First-principles data

According to r2SCAN on r2SCAN+rVV10 geometries, an unsupported (101) nanosheet comprising 12 cationic layers of orthorhombic Pca21-ZrO2 (polar axis along c, 3 H2O adsorbed on each surface and 1 H⁺ transferred from the positive to the negative surface per 37 Å² cell) (remark: not checked against measurements; rough, as the bare film leaves this phase) has an energy change from the bare film (per cell, taking up H2O, negative if favorable) of -9.230 eV.